Simulation summary

Task: estimate the r²SCAN result for warwickite-type MgGaO4B.
Answer: Ga 4s orbital occupancy per atom 0.5, occupied Ga 4s band centre relative to the VBM -6.14 eV, Ga 4p orbital occupancy per atom 0.7, occupied Ga 4p band centre relative to the VBM -4.25 eV, B 2p orbital occupancy per atom 1.0 and occupied B 2p band centre relative to the VBM -4.94 eV

Task: estimate the r²SCAN result for hexagonal Zn4PtRhSi2 (P-6m2) (remark: metallic, and in good metals electrons carry most of the heat).
Answer: B/G 2.50, longitudinal speed of sound 5.16 km/s, shear wave velocity 2.64 km/s, average sound velocity 2.95 km/s, T_Debye 359 K and κ_min 0.97 W/m·K

Task: estimate the r²SCAN result for monoclinic Au3PoO6 (C2/m).
Answer: nearest-neighbour Au–O distance 2.00 Å and nearest-neighbour Po–O distance 2.23 Å

Q: What does r²SCAN give for the 121Sb Mössbauer spectrum of monoclinic FeAg2SbO6 (P2_1/c)?
A: The Sb isomer shift relative to InSb is 7.51 mm/s, the Sb quadrupole coupling constant is -3.21 mm/s, the electric field gradient (EFG) V_zz at antimony nuclei is 7.32 ×10²¹ V/m² and the antimony electric field gradient (EFG) asymmetry parameter is 0.57.

Q: What does r²SCAN give for tetragonal zinc aluminum selenide (ZnAl2Se4) (P-42m)?
A: The formation energy is -1.0 eV atom⁻¹.

Task: estimate the r2SCAN+rVV10 result for orthorhombic SnBa3As4 (Pnma).
Answer: DOS effective mass m_d* of the conduction band 2.0 mₑ, effective conduction band density of states (300 K) 7e+19 cm⁻³, E_CB2 − E_CB1 0.00 eV, hole effective mass m_h* 0.46 mₑ, hole DOS effective mass 0.89 mₑ and effective density of states for holes at T = 300 K 2.1e+19 cm⁻³

Q: What does r2SCAN+rVV10 give for monoclinic Er2TbRb3S6 (C2/m)?
A: The Rb 4p orbital occupancy per atom is 6.0, the occupied Rb 4p band centre relative to the VBM is -10.18 eV, the Tb 5d orbital occupancy per atom is 1.8, the Er 5d orbital occupancy per atom is 1.8, the S 3p orbital occupancy per atom is 4.9 and the occupied S 3p band centre relative to the VBM is -1.47 eV.

Q: What does HSE give for triclinic C8H8N2Na2O14U (P-1)?
A: The computed minimum vertical gap between the valence and conduction bands is 3.65 eV and the computed E_gap with SO coupling is 3.55 eV.

Task: estimate the r²SCAN result for orthorhombic La4Ge2C (Cmce).
Answer: ε_1 at 633 nm 7.2 and imaginary part of the relative permittivity at 633 nm 14

Task: estimate the r²SCAN result for monoclinic Na3In2P3O12 (C2/c).
Answer: average Bader charge of Na 0.90 e, average Bader charge of In 2.09 e, average Bader charge of P 3.87 e and average Bader charge of O -1.54 e

Q: What does r²SCAN give for triclinic Ga2In3Mg2 (P-1)?
A: The electronic density of states at the Fermi level N(E_F) is 0.31 per eV per atom.

Q: What does r2SCAN with spin–orbit coupling give for rhombohedral Tl2HgSe2O6 (R-3m)?
A: The valence-band spin-splitting energy is 0.00 meV, the spin-splitting parameter α of the valence band is 0.00 eV Å, the spin splitting of the conduction band is 0.00 meV and the spin-splitting parameter α of the conduction band is 0.00 eV Å.

Q: What does r²SCAN give for orthorhombic IrRhCo4 (Immm)?
A: The electronic density of states at the Fermi level N(E_F) is 0.52 per eV per atom.

Q: What does r2SCAN+rVV10 give for monoclinic URbTe2Cl (P2_1/m)?
A: The formation energy is -1.5 eV atom⁻¹.

Task: estimate the r2SCAN shifted to the HSE06 gap result for monoclinic CaCF (C2/m).
Answer: refractive index approximately perpendicular to (001) at a wavelength of 589 nm 1.68, refractive index at 589 nm in a direction 5° from the a axis 1.75 and n (E ∥ b, λ = 589 nm) 1.96

Q: What does r²SCAN give for orthorhombic Zn3Pd4Ca2 (Cmce)?
A: The nearest-neighbour Pd–Zn distance is 2.53 Å and the nearest-neighbour Ca–Pd distance is 2.96 Å.

Task: estimate the r2SCAN+rVV10 result for trigonal GaGeAsS (P3m1).
Answer: size of the Ge NMR quadrupolar coupling C_Q 18.2 MHz, Ge NQR frequency ν_NQR (highest line) 3.03 MHz, electric field gradient (EFG) V_zz at arsenic nuclei -9.07 ×10²¹ V/m², arsenic electric field gradient (EFG) asymmetry parameter 0.00, size of the As NMR quadrupolar coupling C_Q 68.2 MHz and As NQR frequency ν_NQR (highest line) 34.1 MHz

Q: What does r2SCAN+U give for triclinic WYSrBaO6 (P-1)?
A: The electric field gradient (EFG) V_zz at barium nuclei is -3.25 ×10²¹ V/m², the barium electric field gradient (EFG) asymmetry parameter is 0.78, the size of the Ba NMR quadrupolar coupling C_Q is 18.5 MHz, the Ba NQR frequency ν_NQR (highest line) is 10.2 MHz, the electric field gradient (EFG) V_zz at strontium nuclei is -6.09 ×10²¹ V/m² and the strontium electric field gradient (EFG) asymmetry parameter is 0.44.

Q: What does r2SCAN shifted to the HSE06 gap give for AgCuF4 (P21/c)?
A: The long-wavelength refractive index is 2.22, the ε_∞ is 4.95, the index of refraction n for 589 nm light is 3.07, the birefringence in the long-wavelength limit is 0.627, the birefringence at 589 nm is 1.617 and the optical absorption edge at 1 μm⁻¹ (direct transitions only) is 2.27 eV.

Task: estimate the r2SCAN+U result for CsAgNpBr5 (C2/c).
Answer: occupied Np 5f band centre relative to the VBM -0.44 eV, Br 4p orbital occupancy per atom 5.5 and occupied Br 4p band centre relative to the VBM -2.48 eV

Task: estimate the r²SCAN result for tetragonal In4Au3PtSr2 (P-4m2).
Answer: In 5p orbital occupancy per atom 2.4 and occupied In 5p band centre relative to E_F -2.87 eV

Task: estimate the r²SCAN result for FePdPtAu (P4mm).
Answer: bare conduction-electron plasma energy E_p 6.08 eV, smallest principal value of unscreened ħω_p 5.94 eV, plasmonic quality factor −ε_1/ε_2 at 633 nm 0.26, solar absorptance at zero transmittance 34 %, daylight transmission at 10 nm thickness 19 % and width of the hyperbolic region 0.00 eV

Task: estimate the r2SCAN+rVV10 result for orthorhombic In5Te3 (Cmcm).
Answer: electronic density of states at the Fermi level N(E_F) 0.32 per eV per atom

Task: estimate the r²SCAN result for Sc3Ti2NbN6 (C2/m).
Answer: Sc-3d N(E_F) per eV per Sc atom 0.23, Ti-3d N(E_F) per eV per Ti atom 0.82, Nb-4d N(E_F) per eV per Nb atom 1.07 and N-2p N(E_F) per eV per N atom 0.11